First-principles data

Crystal & System & Functional & Remark & Result \\
\hline
GaN (gallium(III) nitride) & complex of nitrogen-site fluorine and nitrogen-site phosphorus (FN–PN), charge +1, spin 1/2, about C1 symmetry, nucleus: Ga with 4 N at 1.93 to 1.95 Å, 5.17 Å from the atom with the most spin & hybrid DFT (HSE06) & this charge is never the stable one; the sign means little, as η is near 1 & nuclear quadrupole coupling constant (NQCC) of gallium-69 -5.57 MHz; asymmetry of the EFG tensor 0.90 \\
monoclinic gallium(III) oxide & complex of oxygen-site nitrogen and gallium-site zinc (NO–ZnGa), charge +2, spin 1, on the Ga site with 4 O at a mean 1.84 Å and the O site with 3 Ga at a mean 1.91 Å, about C1 symmetry, nucleus: Ga with 4 O at 1.78 to 2.05 Å, 2.77 Å from the atom with the most spin & PBEsol on HSE06 geometries & the ground state is unsure & nuclear quadrupole coupling constant (NQCC) of gallium-69 66.8 MHz; local spin population from Voronoi analysis 0.023 electrons \\